Computed values

the aqueous cleavage of the Si-O bond of SiF3-OAl(OH)3⁻ (a cluster model of a silicate of Al) by water (3 further explicit waters, in pure water, associative path) was studied in r2SCAN-D4/SMD//B3LYP-D4 (remark: this method missed its lab check; includes the metal's uptake of water; the metal may hold too few waters; forms with a further bridge, which can be much lower, were left out), where its free energy of the pre-reaction complex with respect to the isolated reactants at 25 °C equals -0.2 kJ mol⁻¹, its G_rel of the 1st TS (forming Si–O bond, 25 °C, zero at separated reactants) equals 14.9 kJ mol⁻¹, its ΔG(INT1, adduct) at 25 °C relative to separated reactants equals 4.7 kJ mol⁻¹, its Gibbs free energy of the second transition state (H transfer) relative to the separated reactants at 25 °C equals 15.1 kJ mol⁻¹, its ΔG of the second intermediate vs. separated reactants (adduct, 25 °C) equals -1.5 kJ mol⁻¹ and its Gibbs free energy change at 25 °C from the isolated reactants to the third transition state (transfer of hydrogen) equals 3.9 kJ mol⁻¹. Within LC-ωPBE-D3(BJ)/SMD//B3LYP-D4, Ti–O bond cleavage by HF in the titanium silicate cluster model Ti(OH)3-OSi(OH)3 in aqueous solution (3 further explicit waters, etchant at 1 mol/L, a path on which the metal first binds the new group) (remark: this method missed its lab check; includes the metal's uptake of water; the metal may hold too few waters; forms with a further bridge, which can be much lower, were left out) is found to have a free energy of the pre-reaction complex with respect to the isolated reactants at 25 °C of -2.4 kJ mol⁻¹, a G_rel of the 1st TS (forming Ti–F bond, 25 °C, zero at separated reactants) of -3.9 kJ mol⁻¹, a Gibbs free energy at 25 °C of intermediate Int1 (after the metal binds a new ligand other than water, before bond cleavage) referenced to the infinitely separated reactants of -33.2 kJ mol⁻¹, a relative Gibbs energy ΔG of INT2 (bond uncleaved, incoming non-water group bound to the metal, 25 °C, separated reactants as zero) of -8.0 kJ mol⁻¹ and a ΔG(separated reactants → Ti-O cleavage TS3) at 25 °C of 1.1 kJ mol⁻¹. Within r2SCAN-D4/SMD//B3LYP-D4, the aqueous cleavage of the Si-O bond of Si(OH)F2-OSiH3 (a cluster model of SiO2) by HF (2 further explicit waters, etchant at 1 mol/L, associative path) (remark: this method missed its lab check) is found to have a free energy of the pre-reaction complex with respect to the isolated reactants at 25 °C of 12.4 kJ mol⁻¹, a Gibbs free energy of the first transition state (Si-F bond formation and H transfer) relative to the separated reactants at 25 °C of 27.3 kJ mol⁻¹, a ΔG(INT1, adduct) at 25 °C relative to separated reactants of 8.7 kJ mol⁻¹, a ΔG of the second intermediate vs. separated reactants (adduct, 25 °C) of 21.0 kJ mol⁻¹, a ΔG(separated reactants → Si-O cleavage TS3) at 25 °C of 29.1 kJ mol⁻¹ and a ΔGPC relative to isolated reactants (T = 25 °C) of 21.4 kJ mol⁻¹. Within ωB97M-V/C-PCM//B3LYP-D4, the aqueous cleavage of the Si-Si bond of SiH(OSiH3)2-SiH3 (a cluster model of silicon's native oxide) by OH⁻ with N(CH3)4⁺ (3 further explicit waters, etchant at 1 mol/L, its parts already together, associative path) (remark: this method missed its lab check) is found to have a free energy of the pre-reaction complex with respect to the isolated reactants at 25 °C of 27.2 kJ mol⁻¹, a Gibbs free energy of the first transition state (Si-O bond formation and H transfer) relative to the separated reactants at 25 °C of 28.4 kJ mol⁻¹, a ΔG(INT1, adduct) at 25 °C relative to separated reactants of -14.5 kJ mol⁻¹, a Gibbs free energy of TS2 (Si–Si bond cleavage) relative to the separated reactants at 25 °C of -10.8 kJ mol⁻¹, a ΔG of the second intermediate vs. separated reactants (bond broken, new group bound to the center, 25 °C) of -39.0 kJ mol⁻¹ and a Gibbs free energy change at 25 °C from the isolated reactants to the third transition state (transfer of hydrogen) of -34.5 kJ mol⁻¹. the aqueous cleavage of the Si-O bond of Si(OH)2F-OSi(OH)3 (a cluster model of SiO2) by H2F3⁻ (3 further explicit waters, etchant at 1 mol/L, associative path) was studied in ωB97M-V/C-PCM//B3LYP-D4 (remark: this method missed its lab check), where its free energy of the pre-reaction complex with respect to the isolated reactants at 25 °C equals 3.5 kJ mol⁻¹. the Si–O bond-breaking reaction of the OH⁻ anion with the zirconium silicate cluster SiF3-OZr(OH)3 in water (3 further explicit waters, etchant at 1 mol/L, associative path) was studied in PBE0-D3(BJ)/SMD//B3LYP-D4 (remark: this method missed its lab check; includes the metal's uptake of water; the metal may hold too few waters; forms with a further bridge, which can be much lower, were left out), where its free energy of the pre-reaction complex with respect to the isolated reactants at 25 °C equals -60.4 kJ mol⁻¹, its Gibbs free energy of the first transition state (Si-O bond formation and H transfer) relative to the separated reactants at 25 °C equals -34.4 kJ mol⁻¹, its ΔG(INT1, adduct) at 25 °C relative to separated reactants equals -76.7 kJ mol⁻¹, its ΔG(separated reactants → TS2) at 25 °C with 2 H transfers in TS2 equals -39.9 kJ mol⁻¹, its ΔG of the second intermediate vs. separated reactants (adduct, 25 °C) equals -55.4 kJ mol⁻¹ and its Gibbs free energy of TS3 (Si–O bond formation with H transfer) relative to the separated reactants at 25 °C equals -32.0 kJ mol⁻¹. the aqueous cleavage of the Si-H bond of Si(GeH3)3-H (a cluster model of SiGe) by HF with H3O⁺ (3 further explicit waters, etchant at 1 mol/L, its parts already together, direct path with no adduct) was studied in r2SCAN-D4/SMD//B3LYP-D4 (remark: this method missed its lab check), where its free energy of the pre-reaction complex with respect to the isolated reactants at 25 °C equals 31.3 kJ mol⁻¹, its activation free energy ΔG‡ for Si–H scission with Si–F bond formation and 3 H transfers at 25 °C (referenced to infinitely separated reactants) equals 99.2 kJ mol⁻¹ and its ΔGPC relative to isolated reactants (T = 25 °C) equals -25.6 kJ mol⁻¹. Within PBE0-D3(BJ)/SMD//B3LYP-D4, the aqueous cleavage of the Ge-Si bond of GeH3-SiH3 (a cluster model of SiGe) by acid hydrolysis with H3O⁺ (3 further explicit waters, etchant at 1 mol/L, direct path with no adduct) (remark: this method missed its lab check) is found to have a free energy of the pre-reaction complex with respect to the isolated reactants at 25 °C of 30.5 kJ mol⁻¹, a ΔG(TS) vs. isolated reactants at 25 °C (Ge–O formation, Ge–Si scission, 2 H transfers) of 195.3 kJ mol⁻¹ and a ΔGPC relative to isolated reactants (T = 25 °C) of 37.6 kJ mol⁻¹. Within PBE0-D3(BJ)/SMD//B3LYP-D4, the OH⁻-mediated scission of the Si-O bond in Si(OH)3-OH, in water (no further explicit waters, etchant at 1 mol/L, associative path) (remark: this method missed its lab check; with so few waters the separated reactants lie too high, so the etchant seems too reactive) is found to have a free energy of the pre-reaction complex with respect to the isolated reactants at 25 °C of -55.8 kJ mol⁻¹, a G_rel of the 1st TS (forming Si–O bond, 25 °C, zero at separated reactants) of 4.9 kJ mol⁻¹, a ΔGIM relative to the sum of the isolated reactants (adduct intermediate, T = 25 °C) of -33.4 kJ mol⁻¹, a ΔG(isolated reactants → transition state 2) for cleavage of the Si–O bond at 25 °C of 4.0 kJ mol⁻¹ and a ΔGPC relative to isolated reactants (T = 25 °C) of -56.5 kJ mol⁻¹. Within PBE0-D3(BJ)/SMD//B3LYP-D4, aqueous-phase H2O2 oxidation of the Ge-H bond in the Ge(GeH3)(OH)2-H cluster model of Ge (3 further explicit waters, etchant at 1 mol/L, multistep oxidation) (remark: this method missed its lab check) is found to have a free energy of the pre-reaction complex with respect to the isolated reactants at 25 °C of 13.3 kJ mol⁻¹, a ΔGIM relative to the sum of the isolated reactants (adduct intermediate, T = 25 °C) of 82.1 kJ mol⁻¹, a ΔG‡ of TS2 measured from the separated reactants at 25 °C (H–O formation with Ge–H and O–O scission) of 132.6 kJ mol⁻¹ and a ΔGPC relative to isolated reactants (T = 25 °C) of -361.7 kJ mol⁻¹. Within r2SCAN-D4/SMD//B3LYP-D4, the Si-Si bond-breaking attack of HF2⁻(aq) on the Si(SiH3)(OH)2-SiH3 cluster model of silicon (no further explicit waters, etchant at 1 mol/L, associative path) (remark: this method missed its lab check; with so few waters the separated reactants lie too high, so the etchant seems too reactive) is found to have a free energy of the pre-reaction complex with respect to the isolated reactants at 25 °C of -12.2 kJ mol⁻¹, a G_rel of the 1st TS (forming Si–F bond, 25 °C, zero at separated reactants) of 23.8 kJ mol⁻¹, a ΔGIM relative to the sum of the isolated reactants (adduct intermediate, T = 25 °C) of 10.6 kJ mol⁻¹, a G_rel of TS2 (Si–Si scission + 2 H transfers, 25 °C, zero at isolated reactants) of 32.8 kJ mol⁻¹ and a ΔGPC relative to isolated reactants (T = 25 °C) of -129.7 kJ mol⁻¹. the wet chemical oxidation of the Si-Ge bond in SiGe (cluster model SiH3-GeH3) by aqueous H2SO5 (3 further explicit waters, etchant at 1 mol/L, its parts already together, one-step oxidation) was studied in ωB97M-V/SMD//B3LYP-D4 (remark: this method missed its lab check), where its free energy of the pre-reaction complex with respect to the isolated reactants at 25 °C equals 28.1 kJ mol⁻¹, its free-energy barrier relative to infinitely separated reactants, Si-O forms, Ge-O forms, Si-Ge breaks, O-O breaks, 2 H transfers, 25 °C equals 133.7 kJ mol⁻¹ and its ΔGPC relative to isolated reactants (T = 25 °C) equals -422.7 kJ mol⁻¹. the aqueous cleavage of the In-As bond of In(OH)2(H2O)-AsH2 (a cluster model of InAs) by acid hydrolysis with H3O⁺ (2 further explicit waters, etchant at 1 mol/L, hydrolysis) was studied in r2SCAN-D4/SMD//B3LYP-D4 (remark: this method missed its lab check; includes the metal's uptake of water; the metal may hold too few waters), where its free energy of the pre-reaction complex with respect to the isolated reactants at 25 °C equals -52.9 kJ mol⁻¹, its first-TS Gibbs energy measured from the separated reactants, 3 H transfers, 25 °C equals 38.0 kJ mol⁻¹, its ΔG(separated reactants → intermediate) at 25 °C (bond intact, no new groups on the metal other than aqua ligands) equals -3.4 kJ mol⁻¹, its ΔG(isolated reactants → transition state 2) for cleavage of the In–As bond at 25 °C equals 15.0 kJ mol⁻¹ and its ΔGPC relative to isolated reactants (T = 25 °C) equals -1.6 kJ mol⁻¹. the wet-etch step in which aqueous Cl⁻ breaks the Mo-O bond of the MoO3 cluster model MoO2(OH)-OMoO2OH (3 further explicit waters, etchant at 1 mol/L, a path on which the metal first binds the new group) was studied in PBE0-D3(BJ)/SMD//B3LYP-D4 (remark: this method missed its lab check; includes the metal's uptake of water; the metal may hold too few waters; forms with a further bridge, which can be much lower, were left out), where its free energy of the pre-reaction complex with respect to the isolated reactants at 25 °C equals -12.7 kJ mol⁻¹, its G_rel of the 1st TS (forming Mo–Cl bond, 25 °C, zero at separated reactants) equals 12.2 kJ mol⁻¹, its Gibbs free energy of the intermediate (bond intact, new non-water ligand on the metal) relative to the separated reactants at 25 °C equals -18.9 kJ mol⁻¹ and its ΔGPC relative to isolated reactants (T = 25 °C) equals 3.8 kJ mol⁻¹. Within r2SCAN-D4/SMD//B3LYP-D4, the breaking of the Si-N bond of the SiN_x model cluster Si(OH)3-NHSi(NH2)3 by the HF/H3O⁺ pair in water (3 further explicit waters, etchant at 1 mol/L, its parts already together, associative path) (remark: this method missed its lab check) is found to have a free energy of the pre-reaction complex with respect to the isolated reactants at 25 °C of -46.6 kJ mol⁻¹, a G_rel of the 1st TS (forming Si–F bond, 25 °C, zero at separated reactants) of -20.6 kJ mol⁻¹, a ΔG(INT1, adduct) at 25 °C relative to separated reactants of -33.5 kJ mol⁻¹, a Gibbs free energy of the second transition state (H transfer) relative to the separated reactants at 25 °C of -14.0 kJ mol⁻¹, a ΔG of the second intermediate vs. separated reactants (adduct, 25 °C) of -60.1 kJ mol⁻¹ and a ΔG(separated reactants → Si-N cleavage TS3) at 25 °C of -50.1 kJ mol⁻¹. HCl-mediated Sc–N bond scission in the ScN model cluster ScF2(H2O)-NHSc(OH)2(H2O) in water (3 further explicit waters, etchant at 1 mol/L, its parts already together, a path on which the metal first binds the new group) was studied in r2SCAN-D4/SMD//B3LYP-D4 (remark: this method missed its lab check; includes the metal's uptake of water; the metal may hold too few waters; forms with a further bridge, which can be much lower, were left out), where its free energy of the pre-reaction complex with respect to the isolated reactants at 25 °C equals -119.1 kJ mol⁻¹, its G_rel of the 1st TS (forming Sc–Cl bond, 25 °C, zero at separated reactants) equals -97.4 kJ mol⁻¹, its Gibbs free energy of the intermediate (bond intact, new non-water ligand on the metal) relative to the separated reactants at 25 °C equals -123.3 kJ mol⁻¹, its ΔG(TS2, Sc–N cleavage + H transfer) vs. separated reactants at 25 °C equals -76.7 kJ mol⁻¹ and its ΔGPC relative to isolated reactants (T = 25 °C) equals -182.2 kJ mol⁻¹.